formula, space group, case, method, result
C3Si2Zr, Imm2, -, HSE06, lowest optical phonon at the zone centre (negative if imaginary) 176.2 cm⁻¹
AlAs4GaIn4Sb2, P1, -, MACE-MPA-0 (machine-learned potential), volume 29.5 Å³/atom
Be2MgSe5Zn2, R3m, -, PBEsol, volume 20.8 Å³/atom
CoRu3Ni4, P4/mmm, on the lattice of CoPt3Ni4, r²SCAN, magnetic moment 0.73 μB/atom